DFT results

MACE-MPA-0 (machine-learned potential) gives SnSi2Ge3 (P3m1) a bulk modulus of 65 GPa.

SevenNet-0+D3(BJ) (machine-learned potential) gives CdI2-type MgCl2 a bulk modulus of 19 GPa.

DFT (PBEsol) gives ordered Ga0.2Al0.8P (Imm2) a bulk modulus of 87 GPa.

DFT (PBEsol) predicts that ZnSiN2 (P3m1) has a bulk modulus of 184 GPa.